Simulation summary

With GGA-PBE, we obtain for Al$_4$GaInN$_6$ in Cm ((010)-plane biaxial strain: -3%, cell clamped out of plane) a hole conductivity effective mass (directional harmonic mean) of 0.650 mₑ, an elastic strain energy of 29.56 meV/atom and a direction-averaged in-plane stress σ$_{ip}$ (positive for tension) of -14.13 GPa.
Calculations on KCsTeCl$_6$ in F$\bar{4}$3m (uniaxial [110] strain of +2%) with GGA-PBEsol (remark: doubtful) yield a hole conductivity effective mass (directional harmonic mean) of 2.474 mₑ.
Calculations on In2GaAlN4 in Pm (+2% uniaxial strain along [010], other dimensions held) with LDA yield a hole conductivity effective mass (directional harmonic mean) of 0.340 mₑ, an elastic strain energy of 4.031 meV/atom and a uniaxial stress (tension positive) of 4.885 GPa.
With r²SCAN, we obtain for Sr3HfTi2O9 in P4/mmm (at 7.5 GPa) (remark: doubtful) a hole conductivity effective mass (directional harmonic mean) of 1.221 mₑ.
Calculations on BiBr$_3$ in P6$_3$22 with rev-vdW-DF2 yield a hole conductivity effective mass (directional harmonic mean) of 3.585 mₑ.
Calculations on CdMgSiGeO$_6$ in R3 (+1.5% (0001) biaxial strain) with GGA-PBE (remark: doubtful) yield a hole conductivity effective mass (directional harmonic mean) of 2.412 mₑ.
Calculations on NbCu$_3$Se$_3$S in R3m ((11$\bar{2}$0)-plane biaxial strain: +2%, cell clamped out of plane) with RPBE yield a hole conductivity effective mass (directional harmonic mean) of 0.684 mₑ.
With LDA, we obtain for cubic double perovskite NbYBa$_2$O$_6$ (-2% (111) biaxial strain) a hole conductivity effective mass (directional harmonic mean) of 1.405 mₑ.
With WC, we obtain for BiSbAs$_2$O$_{10}$ in P$\bar{1}$ ((100)-plane biaxial strain: +2%, cell clamped out of plane) (remark: doubtful) a hole conductivity effective mass (directional harmonic mean) of 2.932 mₑ.
Calculations on TlCl in Cmcm (+0.5% (100) biaxial strain) with GGA-PBEsol yield a hole conductivity effective mass (directional harmonic mean) of 0.469 mₑ, an elastic strain energy of 0.104 meV/atom and a direction-averaged in-plane stress σ$_{ip}$ (positive for tension) of 0.160 GPa. Experimentally, unstrained TlCl (phase not stated) has a hole mass of 0.98 m_e (transverse, polaron mass, 100 ellipsoid, at 5 K or lower, cyclotron resonance).
Calculations on cubic CdKF$_3$ in Pm$\bar{3}$m (under 3 GPa pressure) with GLLB-SC (remark: doubtful) yield a hole conductivity effective mass (directional harmonic mean) of 0.984 mₑ.
Calculations on ordered Ge$_{0.125}$Si$_{0.875}$ in I$\bar{4}$2m (lattice parameters set to SnSi$_7$ values) with GGA-PBE yield a hole conductivity effective mass (directional harmonic mean) of 0.186 mₑ, a modulus of rigidity (Hill average) of 57.77 GPa, a Young's modulus (Voigt–Reuss–Hill average) of 133.8 GPa, an elastic constant C$_{11}$ of 126.4 GPa and an elastic constant C$_{12}$ of 34.39 GPa.
With optB88-vdW, we obtain for GaInO$_3$ in R32 (remark: doubtful) a hole conductivity effective mass (directional harmonic mean) of 2.623 mₑ.
With GGA-PBE, we obtain for GeSiN$_2$O in Cc (remark: doubtful) a hole conductivity effective mass (directional harmonic mean) of 5.651 mₑ.
With GGA-PBE, we obtain for AlGa$_5$P$_6$ in P3m1 a hole conductivity effective mass (directional harmonic mean) of 0.259 mₑ.
Calculations on Hf$_2$CaSrO$_6$ in Cmmm with r2SCAN+D3(BJ)-ATM (remark: doubtful) yield a hole conductivity effective mass (directional harmonic mean) of 0.685 mₑ.
Calculations on B$_4$Sb$_2$AsP in P$\bar{4}$2m with PBE+D3(BJ) yield a hole conductivity effective mass (directional harmonic mean) of 0.266 mₑ.
With LDA, we obtain for ZnMgSi$_2$N$_4$ in Pc (under 5 GPa pressure) a hole conductivity effective mass (directional harmonic mean) of 1.116 mₑ.
Calculations on GeSiO4 in P21 (at 8 GPa) with LDA (remark: doubtful) yield a hole conductivity effective mass (directional harmonic mean) of 3.765 mₑ.
Calculations on AsAlO$_3$ in R3m (under 4.5 GPa pressure) with r²SCAN yield a hole conductivity effective mass (directional harmonic mean) of 1.401 mₑ.
Calculations on HAlO$_2$ in Pmn2$_1$ with r²SCAN (remark: doubtful) yield a hole conductivity effective mass (directional harmonic mean) of 1.215 mₑ.
Calculations on ordered Hf$_{0.25}$Zr$_{0.75}$O$_2$ in P$\bar{4}$m2 (+1.6% (001) biaxial strain) with rev-vdW-DF2 (remark: doubtful) yield a hole conductivity effective mass (directional harmonic mean) of 1.465 mₑ.
Calculations on PbCdTe2 in P3m1 with LDA yield a hole conductivity effective mass (directional harmonic mean) of 0.395 mₑ.
With r2SCAN+rVV10, we obtain for InScSi$_2$O$_7$ in C2 (+1% (010) biaxial strain) a hole conductivity effective mass (directional harmonic mean) of 2.284 mₑ.
Calculations on Sc2InAlN4 in C2/m (+2.4% uniaxial strain along [100]) with GGA-PBEsol (remark: doubtful: the k-points may have missed a band edge, or a crossing of bands) yield a hole conductivity effective mass (directional harmonic mean) of 0.605 mₑ.
With LDA, we obtain for a sheet of In2TeSe a hole conductivity effective mass (directional harmonic mean) of 0.218 mₑ.
Calculations on Sr2HfZrO6 in I4/m (+1.6% biaxial strain in the (001) plane) with r²SCAN (remark: doubtful) yield a hole conductivity effective mass (directional harmonic mean) of 2.311 mₑ.
Calculations on Bi$_3$SbS$_3$Te$_3$ in R3m with LDA yield a hole conductivity effective mass (directional harmonic mean) of 0.191 mₑ.
With GGA-PBE, we obtain for a free-standing 2D crystal of PbI$_2$ a hole conductivity effective mass (directional harmonic mean) of 1.149 mₑ.
With LDA, we obtain for rock-salt RbH in Fm$\bar{3}$m (-2% (001) biaxial strain) a hole conductivity effective mass (directional harmonic mean) of 0.722 mₑ, an elastic strain energy of 2.662 meV/atom and a direction-averaged in-plane stress σ$_{ip}$ (positive for tension) of -0.912 GPa.
Calculations on ScGaP2O8 in P-4 (-2% biaxial strain in the (001) plane) with r²SCAN (remark: doubtful) yield a hole conductivity effective mass (directional harmonic mean) of 5.821 mₑ.
Calculations on GaScO$_3$ in P6$_3$/mmc (+2% (0001) biaxial strain) with GGA-PBEsol yield a hole conductivity effective mass (directional harmonic mean) of 1.022 mₑ, an elastic strain energy of 7.609 meV/atom and a direction-averaged in-plane stress σ$_{ip}$ (positive for tension) of 5.466 GPa.